First-principles data

Within HSE06 at r²SCAN's lattice, H(i)-Au(Si) in diamond cubic Si (C1 geometry, q = +1) is found to have a defect bond length d_H-Si from a single-k-point calculation in the 64-site supercell of 1.645 Å. Within HSE06 at r²SCAN's lattice, H(i)-V(O) in Si2N2O (space group Cmc21, No. 36) (C1 geometry, q = -1) is found to have a d(H–Si) at the defect of 1.547 Å. H(i)-Cl(C) in 4H-SiC (4H polytype, charge state +2, point group Cs) was studied in RPBE at r²SCAN's lattice (remark: the structure may be metastable in r2SCAN), where its d(H–Si) at the defect equals 1.487 Å.